Computed values

crystal & symmetry & case & functional & remark & result \\
\hline
β-phase Ga$_{2}$O$_{3}$ (C2/m) doped on Ga sites to P/(P + Ga) = 1.67 at.% (6.3×10²⁰ P atoms/cm³) & - & periodic array of neutral dopants, site beside 4 O, at the undoped r2SCAN lattice, site symmetry m, no spin-orbit coupling & TASK on r2SCAN geometries & not checked against measurements & Fermi level above the conduction band edge (undoped host with as many electrons in rigid bands) 1.135 eV; density of states at the Fermi level (undoped host with as many electrons in rigid bands) 2.1e+21 per eV per cm³ \\
*ZrHBr3 + *H → *ZrBr3 + *H2 on ZrAl3(110) (D0₂₃, Al-terminated) & - & - & harmonic transition-state theory on rev-vdW-DF2 & this method missed its lab check on barriers; only an estimate, as no saddle converged & log10 of the forward rate constant in s⁻¹ (200 °C, per site at unit coverages) -2.2; log10 of the forward rate constant in s⁻¹ (300 °C, per site at unit coverages) 0.5; log10 of the forward rate constant in s⁻¹ (400 °C, per site at unit coverages) 2.4; log10 of the backward rate constant in s⁻¹ (300 °C, per site at unit coverages) 5.8 \\
gas-phase proton-transfer reaction RhCl3 + HBr → RhBrCl2 + HCl & - & - & transition-state theory with Eckart tunneling on PW6B95-D3(BJ)//ωB97X-D3(BJ) & the same calculation in ωB97M-V missed its lab check on rates; a ground state's spin is unsure; overstated, as the saddle lies below the reactants & log10 of the rate constant in cm³ molecule⁻¹ s⁻¹ (100 °C, high-pressure limit) -10.4; log10 of the rate constant in cm³ molecule⁻¹ s⁻¹ (200 °C, high-pressure limit) -10.9; log10 of the rate constant in cm³ molecule⁻¹ s⁻¹ (300 °C, high-pressure limit) -11.2; log10 of the rate constant in cm³ molecule⁻¹ s⁻¹ (400 °C, high-pressure limit) -11.5 \\
pristine (101) facet of anatase TiO$_{2}$ & - & intact adsorbed EtCOOH, coverage 0.86 per nm² & r2SCAN on r2SCAN+rVV10 geometries & - & shift of the vacuum level by the adsorbate (relative to the adsorbate-free surface) -0.69 eV \\
(0001) face of 4H-SiC fully covered with OH, one on each surface Si atom & - & ordered monolayer of the aminosilane C10H12F5NSi (O-H* + R-SiMe2(NMe2) → O-SiMe2R* + HNMe2, R = pentafluorophenyl), 2.04 molecules per nm², 1 per cell & rev-vdW-DF2 & this kind of calculation missed its lab check; on the hexagonally stacked one of this polytype's two terraces & monolayer thickness (from the uncoated surface's top atom to the molecules', not counting H) 5.2 Å \\
reaction Rh(PF3)* → Rh* + PF3* on Al/Rh-terminated RhAl(110) precovered with 11.9 Al per nm² & - & 1.01 nm² cell & harmonic transition-state theory on r2SCAN+rVV10//rev-vdW-DF2 & the same calculation in rev-vdW-DF2 missed its lab check on clean surfaces' barriers & log10 of the forward rate constant in s⁻¹ (200 °C) 3.8; log10 of the forward rate constant in s⁻¹ (300 °C) 5.5; log10 of the forward rate constant in s⁻¹ (400 °C) 6.7; log10 of the backward rate constant in s⁻¹ (300 °C, per site at unit coverages) 9.8 \\
amorphous 1:1:2 indium-gallium-zinc oxide & - & H atom (neighbours Zn at 1.60 Å (which has 3 O), Zn at 1.85 Å (4 O); nearest O at 2.58 and 2.74 Å) at an O vacancy holding two H (charge 0; as two H on metals; the missing O was bonded to 1 Ga and 2 Zn; nearest metals Ga at 1.9 Å, Zn at 1.9 Å, Zn at 2.1 Å, Zn at 3.1 Å and Ga at 3.3 Å) & r2SCAN meta-GGA & such values missed their lab check, which had only other elements; a learned potential made the glass & quadrupole coupling C_Q of ²H 0.063 MHz; field-gradient asymmetry η 0.36 \\
sinoite (Si$_{2}$N$_{2}$O) & - & complex of a missing O atom and a missing Si atom ($\mathrm{V_{O}}$–$\mathrm{V_{Si}}$), in its lowest form at each charge & DD-r2SCAN & not checked against measurements & transition level above valence band (-1/-2) 4.13 eV; pressure coefficient of the transition level's height above the valence band (-1/-2) 27 meV/GPa; pressure coefficient of the transition level's depth below the conduction band (-1/-2) 36 meV/GPa \\
ordered In$_{0.5}$Al$_{0.5}$P & P-4m2 & interstitial Ti ($\mathrm{Ti_{i}}$) & DD-RSH-CAM & - & distance from the Ti atom to its nearest neighbour, P (charge +3) 2.41 Å; distance from the Ti atom to its nearest neighbour, P (charge +2) 2.43 Å; distance from the Ti atom to its nearest neighbour, Al (charge +1) 2.63 Å \\
elementary step Ir(acac)(CO)$_{2}$* → Ir(CH$_{3}$C(O)CC(CH$_{3}$)O)(CO)$_{2}$* + H* on CO-precovered Ir(211) (7.7 CO/nm²) & - & 1.82 nm² cell, acac: acetylacetonate & harmonic transition-state theory on r2SCAN+rVV10//rev-vdW-DF2 & the same calculation in rev-vdW-DF2 missed its lab check on clean surfaces' barriers; the barrier may be far too high, as the path may not begin at the reactant's lowest pose; may be too fast, as any rise to the separated fragments isn't counted & log10 of the reaction probability per collision from the gas (300 °C, if the layer doesn't block it) 0.0 \\
a Si dangling bond (backed by three O) near the interface of SiO2 on Si0.75Ge0.25(001) strained to Si & - & 3.6 Å into the amorphous SiO2 from interface 2, total charge +1, reaction: Si-H → bare Si + H on a nearby anion & r2SCAN + harmonic transition-state theory & one path at one site in one model; a carrier stays in the bands, so the reacting atoms have another charge; only H's modes are counted; no tunnelling; the same calculation in HSE06 missed its lab check & kinetic isotope effect on the forward rate, hydrogen over deuterium (at 125 °C) 2.1; kinetic isotope effect on the forward rate, hydrogen over deuterium (at 400 °C) 1.7; kinetic isotope effect on the reverse rate, hydrogen over deuterium (at 125 °C) 3.8; kinetic isotope effect on the reverse rate, hydrogen over deuterium (at 400 °C) 2.4 \\
tantalum nitride (TaN) & P-62m & Ni diffusion by exchange with a vacancy, on Ta's site, paired with a vacancy of Ta, rich limits set by the pure elements or spontaneous vacancies, ignoring other compounds & r2SCAN meta-GGA & this method missed its lab check; may not be converged with the cell's size; diffusion in real samples may be far faster & activation energy of diffusion with equilibrium vacancies (Ta-rich) 6.42 eV; activation energy of diffusion with equilibrium vacancies (N-rich) 3.72 eV \\
amorphous InGaZnO4 with 6.9 OH per nm² & - & band of the Hf-O stretch of O bonded to Hf and two Zn (mixed with the symmetric Zn-O stretch of O bonded to Hf and two Zn; one mode per cell) at the reacting site before the step O-HfCl3* + H2O → O-HfCl2(OH)* + HCl (earlier: HfCl4 binds at O-H and loses Cl as HCl), 1.2 nm² cell & r2SCAN+rVV10 & such values missed their lab check in r2SCAN+rVV10; one small patch, and a learned potential made the glass; other bonds also changed, which the equation doesn't show & harmonic wavenumber 712 cm-1; harmonic wavenumber with D in place of H 707 cm-1 \\
O$_{3}$ on the fluorinated α-Al$_{2}$O$_{3}$ (0001) face with 5.1 on-top F and 5.1 bridging F per square nanometre & - & coverage 0.73 per nm², intact & r2SCAN+rVV10 & not checked against measurements & adsorption energy (negative if bound) -0.71 eV \\
the reaction SiIN(C(CH3)(NCH(CH3)2))(CH(CH3)2)* → iPr-amd* + SiI* on Ni/Si-terminated NiSi(010) (axes b < a < c) & - & iPr-amd: N,N'-diisopropylacetamidinate & harmonic transition-state theory on rev-vdW-DF2 & this method missed its lab check on barriers; the surface itself rearranges; only an estimate, as no saddle converged & log10 of the forward rate constant in s⁻¹ (200 °C) 11.9; log10 of the forward rate constant in s⁻¹ (300 °C) 12.1; log10 of the forward rate constant in s⁻¹ (400 °C) 12.3; log10 of the backward rate constant in s⁻¹ (300 °C, per site at unit coverages) 5.7 \\
an O vacancy with added N near the interface of monoclinic HfO2(001) on amorphous SiO2 & - & 5.9 Å into the monoclinic HfO2 from interface 1 & HISS & one site in one model; shallow levels aren't counted; a nearby site is lower; a lower state of another sort isn't counted; a more oxidized form may be more stable & stable charge with the Fermi level at the VBM of monoclinic HfO2 5 e; stable charge with the Fermi level at the CBM of monoclinic HfO2 -1 e \\
wet-etch step in which HCl in water breaks the Zn-S bond of the ZnS cluster model Zn(OH)(H$_{2}$O)$_{2}$-SH & - & 3 further explicit waters, etchant at 1 mol/L, its parts already together, an alternative to the lowest path found, a path on which the metal first binds the new group & ωB97M-V/C-PCM//B3LYP-D4 & this method missed its lab check; the metal has fewer neighbors than in many solids, so may react far more easily than its film; the metal may hold too few waters; ωB97M-V's barriers on metals are below measured ones & Gibbs energy barrier at 25 °C (largest rise from the reactants or any minimum reached first) 73.7 kJ/mol \\
α-quartz SiO$_{2}$(0001) surface with 9.7 geminal OH groups per nm² & - & etch step (*O)SiF3 + PF3(g) → *OPF2 + SiF4(g) (PF3 breaking the last Si-O back bond; once the site has reacted with 1 HF), 1.44 nm² cell & r2SCAN+rVV10 & - & highest occupied level of the slab (before the step, relative to vacuum) -8.18 eV; lowest unoccupied level of the slab (before the step, relative to vacuum) -1.92 eV; highest occupied level of the slab (after the step, with any gaseous product gone, relative to vacuum) -7.51 eV; lowest unoccupied level of the slab (after the step, with any gaseous product gone, relative to vacuum) -1.50 eV \\
TiC & Fm-3m & dissolved Cd, rich limits set by the pure elements or spontaneous vacancies, ignoring other compounds & r2SCAN meta-GGA & not checked against measurements & equilibrium activation energy of diffusion as an interstitial, from its most stable site (Ti-rich) 7.90 eV; equilibrium activation energy of diffusion as an interstitial, from its most stable site (C-rich) 7.10 eV \\
the reaction HCHO* → HCO* + H* on Ru(0001) precovered with 1.9 (MeCp) per nm² & - & 1.59 nm² cell & RPBE//rev-vdW-DF2 & any barrier to entering the layer is left out & energy of the transition state relative to the gas-phase reactant -0.47 eV \\
Ta-doped Zn$_{2}$SnO$_{4}$ (P$_{4122}$), 6.25% Ta_Zn, 1.5×10²¹ cm⁻³ & - & periodic array of neutral dopants, site beside 6 O, at the undoped r2SCAN lattice, site symmetry 1, no spin-orbit coupling & LAK on r2SCAN geometries & not checked against measurements; its carriers are neither clearly free nor bound & mean energy of the minority-spin Ta d level in the conduction band (above the valence band edge) 5.36 eV; bottom of the minority-spin Ta d level in the conduction band (above the valence band edge) 4.95 eV; top of the minority-spin Ta d level in the conduction band (above the valence band edge) 5.90 eV; filling of the minority-spin Ta d level in the conduction band 0.0 %; share on Ta of the minority-spin Ta d level in the conduction band 48 % \\
wurtzite AlN & - & complex of Al-site Be and Al-site Ti ($\mathrm{Be_{Al}}$–$\mathrm{Ti_{Al}}$), charge +1, spin 1/2, about Cs symmetry, nucleus: N with 4 Al at 1.89 Å, 2.89 Å from the atom with the most spin & r2SCAN on HSE06 geometries & - & quadrupole coupling eQVzz/h of ¹⁴N 0.26 MHz; net spin on the atom (in its Voronoi cell) 0.050 electrons \\
Ge(110), with one H on each top Ge atom, after adsorbing 4.4 O per nm² & - & removal of one surface atom as GeO(g), 1.36 nm² cell & HSE06//r2SCAN+rVV10 & not checked against measurements; an upper bound & removal energy (at the easiest site found, with any ligands taken from the surface) 3.63 eV \\
ordered Hf$_{0.5}$Zr$_{0.5}$O$_{2}$ & Pc & complex of Hf-site Mg and Hf-site Sc ($\mathrm{Mg_{Hf}}$–$\mathrm{Sc_{Hf}}$), polar orthorhombic phase, Hf and Zr in alternate (001) planes, charge -1, atom: Mg with 7 O at 1.98 to 2.39 Å, part of the defect & r2SCAN ΔSCF & such values missed their lab check, which had only other elements; the frozen core may make Mg's shifts 10 to 20% too large & core-level Mg 2p binding-energy shift (relative to Mg on Hf's site at charge -2) 0.00 eV; initial-state part of the Mg 2p shift (relative to Mg on Hf's site at charge -2) 0.04 eV; final-state (screening) part of the Mg 2p shift (relative to Mg on Hf's site at charge -2) -0.04 eV \\
SiH(CH$_{3}$)$_{3}$* → Si(CH$_{3}$)$_{3}$* + H* on Mo(110) already carrying 5.3 × 10¹⁴ I adatoms/cm² & - & 1.12 nm² cell & harmonic transition-state theory on optB88-vdW//rev-vdW-DF2 & the same calculation in rev-vdW-DF2 missed its lab check on clean surfaces' barriers; may be too fast, as any rise to the separated fragments isn't counted & log10 of the forward rate constant in s⁻¹ (200 °C) 3.0; log10 of the forward rate constant in s⁻¹ (300 °C) 4.3; log10 of the forward rate constant in s⁻¹ (400 °C) 5.2 \\
CH$_{3}$N(CH$_{3}$)CH$_{2}$C(CH$_{3}$)O adsorbed on the Al/Cu-terminated (001) surface of η2-CuAl, indexed with b < c < a & - & - & r2SCAN+rVV10//rev-vdW-DF2 & the same calculation in rev-vdW-DF2 missed its lab check & adsorption energy (negative if bound) -2.95 eV; formation energy (against CH4(g), H2O(g), NH3(g) and H2(g)) 3.16 eV \\
clean Al(111) surface & - & C atom (bonded to 2 C and O, and to Al of the surface) of intact adsorbed hexafluoroacetylacetone (enol), coverage 0.91 per nm² & r2SCAN+rVV10 & - & shortest bond length C-C 1.48 Å; longest bond length C-C 1.52 Å; bond length C-O 1.50 Å; bond length C-Al (to the surface) 2.16 Å; height above the adsorbate-free surface's top heavy atom 2.4 Å \\
heavily Ti-doped 4H-SiC (P6_3mc) with 2.78% substitution on the C sublattice (1.3×10²¹ cm⁻³) & - & periodic array of neutral dopants, site beside 4 Si (quasi-cubic), at the undoped r2SCAN lattice, site symmetry m & r2SCAN meta-GGA & not checked against measurements & mean nearest-neighbor distance of Ti 2.333 Å; shortest nearest-neighbor distance of Ti 2.231 Å; longest nearest-neighbor distance of Ti 2.669 Å; displacement of Ti from the lattice site 1.06 Å; mean nearest-neighbor distance of the replaced atom in the undoped host 1.887 Å; mean linear lattice strain if the cell were freed 0.615 % \\
amorphous 2:1:2 indium-gallium-zinc oxide & - & O atom (bonded to 2 In and 1 Ga; 3.95 Å from the defect) at an O vacancy holding two H (charge +2; as one H on metal and a hydroxyl; the missing O was bonded to 1 In, 1 Ga and 1 Zn; nearest metals Ga at 1.7 Å, In at 2.3 Å, Zn at 2.4 Å, In at 3.3 Å and Zn at 3.4 Å) & r2SCAN meta-GGA & not checked against measurements; a learned potential made the glass; without the cell's charged background, about 0.2 eV higher per unit of positive charge; with the core hole its sign may differ & initial-state O 1s binding-energy shift (relative to its element's mean in the defect-free film) -0.19 eV; initial-state O 1s binding-energy shift (relative to the same atom without the defect) 0.16 eV \\
amorphous In-Ga oxide (In:Ga = 3:1) & - & O atom (bonded to 3 In and 1 Ga at 2.06 to 2.22 Å), defect-free, quenched sample 6 & LAK on r2SCAN geometries & such values missed their lab check; a learned potential made the glass & quadrupole coupling C_Q of ¹⁷O 1.65 MHz \\
Si-terminated HfSi(210) (lattice constants b < c < a) with adsorbed SiH$_{3}$OCH$_{3}$ & - & - & RPBE//rev-vdW-DF2 & the same calculation in rev-vdW-DF2 missed its lab check on binding energies & harmonic free energy of adsorption at 10 Pa (200 °C) 0.59 eV; harmonic free energy of adsorption at 10 Pa (300 °C) 0.86 eV; harmonic free energy of adsorption at 10 Pa (400 °C) 1.13 eV \\
H/Si(001)-(2×1) (fully covered apart from the reacting sites) & - & band of the symmetric C-H stretch of CH3 bonded to Si (one mode per cell) at the reacting site after the step SiH3CH3(g) → SiH3* + CH3* (at the two atoms of one dimer (bare Si and bare Ge)), 2.4 nm² cell & r2SCAN+rVV10 & the product may have lower forms & mean length of the stretching bonds 1.093 Å; Cartesian force constant between the bond's two atoms (along the bond) 30.3 eV/Å² \\